Mn3SbN (space group P-4m2) by DFT-r2SCAN => volume 15 Å³/atom
Al4FeO8Zn (space group F-43m) by r²SCAN+U => shear modulus 97 GPa, Young's modulus 252 GPa
Zr3O2 (space group R-3c), (11-23) surface by DFT-r2SCAN => surface energy 1.7 J/m2
SiSF8 (space group R3) by r²SCAN+rVV10 => net moment 0.0 μB/atom
chromium tantalate (space group Cmmm) by HSE06, on the structure from r²SCAN+U => electronic permittivity 5.06
Cd2GeTe4 (space group I-4), temperature: 300 by r²SCAN+rVV10 => lattice thermal conductivity in its best direction at 300 K by the Boltzmann equation in r2SCAN 3.17 W/(m K), mean lattice thermal conductivity with one isotope of each element at 300 K by the Boltzmann equation in r2SCAN 2.73 W/(m K), share of the heat-carrying phonons' scattering that is by four-phonon collisions at 300 K by the Boltzmann equation in r2SCAN 12.5 %, free path beyond which half of the heat is carried at 300 K by the Boltzmann equation in r2SCAN 46.1 nm, lattice thermal conductivity along a at 300 K by the Boltzmann equation in r2SCAN 3.17 W/(m K), lattice thermal conductivity along b at 300 K by the Boltzmann equation in r2SCAN 3.17 W/(m K)
delta-Sb2Te by G₀W₀@r²SCAN => narrowing of the bands at the Fermi level by G0W0 from r2SCAN -5 %, occupied bandwidth by G0W0 from r2SCAN 13.66 eV, quasiparticle weight Z at the Fermi level by G0W0 from r2SCAN 0.74
O44Sn23 (100) surface (space group P2/m) by DFT-r2SCAN => surface energy 0.6 J/m2